Simulation summary

Calculations on γ′-vanadia with r2SCAN meta-GGA yield a conduction-band effective mass of 1.80 mₑ.